Calculated properties

[GGA-PBEsol] Er6CoTe2 (Amm2): density = 9.98 g/cm³, energy above competing phases = -15 meV/atom, states at Fermi level = 1.05 per eV per atom
[r²SCAN+rVV10] InCa4N (Cmcm): density = 3.04 g/cm³, energy above competing phases = 13 meV/atom, cohesive energy = 3.43 eV/atom, states at Fermi level = 0.35 per eV per atom